[r²SCAN] TaVTi4Ga2 (I4/mmm), -2% equibiaxial strain in (001): mean atomic volume = 16.0 Å³/atom
[r2SCAN+D3(BJ)] ordered Sn0.25Ge0.75S2 (C2/m), at the lattice parameters of SnPt3S8: lowest zone-center optical phonon frequency (negative if imaginary) = 45.26 cm⁻¹
[GGA-PBEsol] Co3RhAs4 (Pm): mean atomic volume = 13.5 Å³/atom
[CAM-B3LYP] C4N6 (Cmce): computed band gap Eg = 6.38 eV